r2SCAN predicts that TlCuScF₆ in C2 has an effective hole mass 14° away from the [10−1] direction of 30 m_e.
r2SCAN predicts that DyRh3Si2 in P6/mmm has a minimum rhodium–silicon bond distance d_min of 2.41 Å and a minimum dysprosium–silicon bond distance d_min of 3.17 Å.
r2SCAN gives Y₂ScRu₅B₂ in P4/mbm a resistivity–mean free path product along the worst axis of 21.6 ×10⁻¹⁶ Ω m².
r2SCAN predicts that CaCo₄B₄ in P4₂/n has a n(Co 3d) per atom summed over filled states of 7.8, a centroid of the occupied Co 3d PDOS (E_F = 0) of -2.52 eV, a n(B 2p) per atom summed over filled states of 2.7 and a centroid of the occupied B 2p PDOS (E_F = 0) of -4.50 eV.
r2SCAN predicts that Cu3Au7 in C2/m has a mean atomic volume of 15.8 A^3/atom.
r2SCAN gives NbCoAs₂ in Pnma a n(As 4p) per atom summed over filled states of 3.5 and a centroid of the occupied As 4p PDOS (E_F = 0) of -4.16 eV.
r2SCAN shifted to the HSE06 gap predicts that NiTeS in Pmn2₁ has a calculated absorption onset relative to the band gap of 0.06 eV, a direct-transition absorption onset at α = 10 × 10⁴ cm⁻¹ of 0.92 eV, an absorption coefficient at 589 nm from direct transitions of 66 per μm and a maximum theoretical PV efficiency for a 0.5-micrometer-thick absorber (direct absorption only) of 23.8 %.
r2SCAN predicts that CsAgBeF₄ in P2₁/m has an electron effective mass in a direction tilted 9 degrees from the a axis of 0.61 m_e, a m_e*[010] of 0.67 m_e and an electron effective mass along a direction 9° from the reciprocal axis c* of 0.89 m_e.
r2SCAN gives La₄CoAl in P2₁/m a density of states at the Fermi level of 0.97 per eV per atom.
r2SCAN predicts that CaCo₂P₂ in P-3m1 has an energy width ΔE of the hyperbolic window of 0.00 eV and a mean imaginary dielectric constant ε₂ due to interband transitions at wavelengths of 800 to 2500 nm of 17.
r2SCAN gives Ca₆Al₇ in R-3m a plasma frequency of 3.54 eV, an RMS Fermi velocity of 4.68 ×10⁵ m/s, an interconnect figure of merit ρλ of 19.6 ×10⁻¹⁶ Ω m², a minimum plasma energy ħω_p of 2.13 eV, a largest principal value of ω_p of 4.06 eV and a best-axis ρλ of 15.5 ×10⁻¹⁶ Ω m².
r2SCAN gives ScMgAu2Ga2 in P-3m1 a calculated fundamental gap including spin–orbit effects of 0.00 eV.